Task: estimate the HSE06 hybrid DFT result for NaAlAsO₄F (space group C2/c).
Answer: shortest distance between two atoms 1.684 Å

Q: What does N12-SX give for the (100) face of Na₂AgCl₃ (space group I4/mmm) (d_slab = 7.8 Å)?
A: The electron affinity is 2.23 eV.

Q: What does r2SCAN+SOC give for a 2D sheet of Zr₃TiTe₈ (space group R3̄m) (2L)?
A: The work function is 4.98 eV.

Task: estimate the r2SCAN+SOC result for W₂RuIr₄Cu (space group P3m1) (remark: doubtful: it includes the strain energy of another functional's geometry).
Answer: formation energy -0.08 eV/atom